Simulation summary

With optB88-vdW//r²SCAN+rVV10, we obtain for the reaction O-H* + MoO2Cl2 → O-MoO2Cl* + HCl at a full inhibitor layer of butylphosphonic acid (bound by BuPO3H2 + OH* → PC4H10O3* + H2O; 1.4 per nm²), less one molecule per cell, on amorphous WO3 surface bearing 4.1 OH groups per square nanometer, a model of the native oxide on W metal (1.46 nm² cell) (remark: not checked against measurements; a lower path may exist; from a constrained structure, not a true saddle; one patch of a glass that a learned potential made; the constraint may raise the top) an apparent activation energy relative to the separated reactants of -0.19 eV, an activation barrier relative to the adsorbed state of 0.68 eV and a change in transition-state energy on inhibition, inhibited minus uninhibited, most favourable site on each surface of 0.09 eV.

With transition-state theory on optB88-vdW//r²SCAN+rVV10, we obtain for bis(ethylcyclopentadienyl)ruthenium adsorbed on a full inhibitor layer of CF3C2H4SH (bound by CF3C2H4SH → C3H4SF3* + ½ H2; 5.6 per nm²) on clean TiN(100) (1.78 nm² cell, gas at 10 Pa) (remark: not checked against measurements; with estimated vibrations) a log10(θ) at adsorption-desorption equilibrium for the intact molecule, 250 °C, reactions ignored of -6.2.